Computed values

| Crystal | Space group | Case | Method | Remark | Principal component of A(¹⁷⁷Hf) with the smallest absolute value [MHz] | ¹⁷⁷Hf A-tensor eigenvalue of intermediate magnitude [MHz] | Largest-magnitude principal value of the ¹⁷⁷Hf hyperfine tensor [MHz] |
|---|---|---|---|---|---|---|---|
| m-hafnium oxide | - | Ag replacing Hf (Ag_Hf), charge 0, spin 1/2, about C1 symmetry, nucleus: Hf with 7 O at 2.04 to 2.26 Å, 2.1 Å from the atom with the most spin | HSE06 | the isotropic part lacks core polarization | -18.4 | -19.1 | -21.2 |
| ordered Hf₀.₅Zr₀.₅O₂ | No. 7 | N–W complex (N_O–W_Hf), polar orthorhombic phase, Hf and Zr in alternate (001) planes, charge -1, spin 1, on the O site with 2 Hf and 2 Zr at a mean 2.19 Å, about C1 symmetry, nucleus: Hf with 6 O at 2.06 to 2.24 Å and 1 N at 2.19 Å, 3.42 Å from the atom with the most spin | HSE06 | hardly checked against measurements for such a metal; the isotropic part lacks core polarization | 12.9 | 13.4 | 14.7 |